Simulation summary

Formula; Symmetry; Functional; Mean distance from the Mn site to its 7 nearest neighbours [Å]
MnCoNi2B4; Pm, #6; PBE; 2.123